DFT results

HSE03 predicts that tungsten titanium molybdenum selenide (W₂TiMoSe₈) (Pmm2) has a density of states within about 0.4 eV of the Fermi level of 0.231 states/eV per atom. HSE06 hybrid DFT predicts that Sn2Ge2STe2Se (Pm) has a calculated band gap of 0.81 eV.